Simulation summary

We ran r²SCAN+rVV10 with HSE06 band edges on a substitutional Cl impurity at the S site in orthorhombic Hf1 S3 (Cmcm, #63) (Wyck. 4c, x/a = 0, y/b = 0.72, z/c = 0.25) and found that its transition level above valence band (+1/-1) is 1.31 eV, its transition level below conduction band (+1/-1) is 0.48 eV, its transition level above valence band (-1/-3) is 1.74 eV and its transition level below conduction band (-1/-3) is 0.05 eV.
When a neutral N vacancy in Mg2SnSiN4 (I-42m) (N-rich) is calculated with r2SCAN meta-GGA, the unrelaxed formation energy is 3.67 eV and the change of net moment is 1 μB.
When monoclinic Ag1 Al1 Se1 Te1 (11-1) (Cc, #9) (terminated by Ag over Se, from the bulk band edges) is calculated with HSE06 hybrid DFT, the ionization energy is 5.84 eV.
We ran r2SCAN meta-GGA on fluorite-type NpH₂ (110) (terminated by NpH₂ over NpH₂) and found that its tensile surface stress averaged over directions is 0.2 N/m.
When the Ni_Ti + Ti_Ni antisite pair in ilmenite-type NiTiO₃ (charge: 0) is calculated with r²SCAN+U, the energy to exchange two nearby atoms is 1.21 eV.
When an O vacancy in monoclinic B3 Ca4 La1 O10 (Cm, #8) (site at 0.17 0 0.08, multiplicity 2, Wyckoff letter a) is calculated with r²SCAN with HSE06 band edges, the unpaired electrons (charge +2) is 0.00, the unpaired electrons (charge +1) is 1, the unpaired electrons (charge 0) is 0.00, the unpaired electrons (charge -1) is 1 and the unpaired electrons (charge -2) is 0.00.
We ran PBE0 on Nb on Zr's site next to interstitial F in monoclinic ZrO2 (P21/c) (remark: Nb_Zr–F_i(+2) can rearrange into a lower defect; Nb_Zr–F_i(+2) is lower with its parts further apart; Nb_Zr–F_i can rearrange into a lower defect; the host may rearrange around Nb_Zr–F_i(+2); F_i(+1) can rearrange into a lower defect; F_i can rearrange into a lower defect) and found that its binding energy (positive if they attract) (Nb_Zr(+1) + F_i(+1) → Nb_Zr–F_i(+2)) is -0.17 eV.
We ran r²SCAN with HSE06 band edges on a S vacancy in orthorhombic As1 Co1 S1 (Pmn2₁, #31) and found that its unpaired electrons (charge 0) is 0.00 and its unpaired electrons (charge -1) is 1.
When an O self-interstitial in rhombohedral Cd1 O6 Rb2 Se2 (R-3m, #166) is calculated with HSE06 hybrid DFT (remark: further charges may be stable), the transition level above valence band (0/-2) is 4.18 eV and the transition level below conduction band (0/-2) is 1.27 eV.
We ran r²SCAN+rVV10 with HSE06 band edges on interstitial Sr in SrMg2As2 (P-3m1) (in the growth that favours it most) (remark: further charges may be stable) and found that its formation energy with Fermi level at valence band top (charge +2) is -0.28 eV, its formation energy with Fermi level at valence band top (charge +1) is 1.55 eV and its formation energy with Fermi level at valence band top (charge 0) is 3.47 eV.
When Ca migration by the interstitial mechanism in CaTa2O6 (Pnma) (charge: 2, path: the easiest that leads in all three directions) is calculated with r²SCAN on a learned potential's paths, the migration barrier in all three directions is 4.69 eV.
We ran r²SCAN+rVV10 on the (110) surface of Cu2Al2Te3Se (C2) (ending in Cu over Te and, on the other side, ending in Te over Al) and found that its mean surface energy is 0.55 J/m² and its mean tensile surface stress averaged over directions is 0.4 N/m.